Compound  Symmetry  Case  Theory  Remark  Result
tetragonal PuCu₂Si₂  I4/mmm, no. 139  -  r2SCAN  not the ground state  volume per atom 15.9 Å^3/atom
orthorhombic VSe  Cmcm, no. 63  Nb-for-vanadium substitution, 1 in 16  HSE06  doubtful: it includes the strain energy of another functional's geometry  substitutional energy 2.32 eV
W4Mo3C7  P-6m2  -  WC  -  electronic density of states near the Fermi level (within about 0.4 eV) 0.198 states/eV per atom
In5GaSb6  C2  (100) surface, 6.8 Å film  PBEsol  -  conduction band minimum below the vacuum level 4.38 eV
triclinic Cd₂SnSe₃S  P1, no. 1  -  PBEsol  -  E_f -0.46 eV per atom
tetragonal Rb₂PtBr₂I₄  I4/mmm, no. 139  -  r2SCAN  -  a-axis length 7.938 Å; lattice parameter c 10.94 Å
rhombohedral WSi₄C₅  R3m, no. 160  -  r2SCAN  -  a-axis length 3.090 Å; lattice parameter c 39.45 Å
TaNbMo5P7  P3m1  As substituting for P (site 2 of 7), 1 in 21  PET-OMAD-S (machine-learned potential)  -  substitutional energy 0.91 eV
tetragonal MgHfRh₄Zn₂  P4/mmm, no. 123  neutral Zn vacancy (site 2 of 2), 32-atom cell  LDA  -  electronic density of states near the Fermi level (within about 0.4 eV) 0.491 states/eV per atom
orthorhombic Cu₂HgSiS₄  Pmn2₁, no. 31  -  r2SCANh  -  calculated maximum gap around the Fermi energy 1.421 eV; calculated gap between the highest occupied and lowest unoccupied levels 1.421 eV
monoclinic Y₃In₃SeS₅  Cm, no. 8  -  HSE06  -  calculated band-gap energy 1.30 eV
rhombohedral Te₄O₉  R3̄, no. 148  Au-for-Te substitution (6-fold site), 1 in 8  r2SCAN+D3(BJ)  doubtful  substitutional energy 6.38 eV
tetragonal ScAg₂Zn  P4mm, no. 99  (110) face, 4.7 Å film  LDA  -  workfunction 3.81 eV
rhombohedral Ti₃NiS₆  R3̄, no. 148  Pt-for-Ti substitution (site 2 of 2), 16.7% Pt  GFN1-xTB (tight binding)  -  electronic density of states near the Fermi level (within about 0.4 eV) 1.710 states/eV per atom
Cs2Sn2Cl5I  Amm2  O substituting for Cl (site 1 of 3), 1 in 20  r2SCAN  -  a-axis length 5.577 Å; b lattice parameter 11.57 Å; lattice parameter c 11.38 Å; average bond length at the dopant site (2 nearest neighbors) 2.043 Å; relative variation of the volume per atom -3.090 %
monoclinic Ga₃Al₂PAs₄  Cm, no. 8  -  PBEsol  -  E_f -0.38 eV per atom
monoclinic Hf₅S₆Se₄  C2/m, no. 12  isolated sheet, 2 layers  r2SCAN+D3(BJ)  -  mean nearest-neighbor separation 2.568 Å; vertical height h between the lowest and highest atoms 9.289 Å; average interlayer spacing 6.066 Å
rhombohedral Nb₂Mn₃Pt  R3̄m, no. 166  neutral Mn-on-Pt antisite defect, 24-atom cell  r2SCAN  -  electronic density of states near the Fermi level (within about 0.4 eV) 1.023 states/eV per atom; near-EF spin polarization 4.65 %; largest on-site spin moment 2.470 μB
TiIr  Cmcm  (010) surface, 4.1 Å film  PBEsol  doubtful: the cells may differ in a second way, such as a distortion that only some of them made, so their differences needn't come from the stated change  electronic density of states near the Fermi level (within about 0.4 eV) 0.952 states/eV per atom
hexagonal Hf₂Fe₃Al  P6₃/mmc, no. 194  Sc-for-Hf substitution, 1 in 12  r2SCAN  -  electronic density of states near the Fermi level (within about 0.4 eV) 0.628 states/eV per atom; near-EF spin polarization -15.46 %; total spin magnetic moment of the cell 24.45 μB; largest on-site spin moment 2.118 μB
RbWCl6  R-3m  (11-20) surface, 14.2 Å film  HSE06  -  calculated band-gap energy 0.00 eV
orthorhombic K₂BaCuN₆O₁₂  Fmmm, no. 69  -  r2SCAN+rVV10  -  calculated maximum gap around the Fermi energy 0.661 eV; calculated gap between the highest occupied and lowest unoccupied levels 0.661 eV
tetragonal Ta₇Mo  I4/mmm, no. 139  (100) face, 9.2 Å film  HSE06  -  workfunction 4.89 eV
triclinic CuHg₂BSe₃S  P1, no. 1  -  PBEsol  -  ΔH_mix relative to CuHg₂BS₄ (I4̄) and CuHg₂BSe₄ (I4̄) 0.052 meV per atom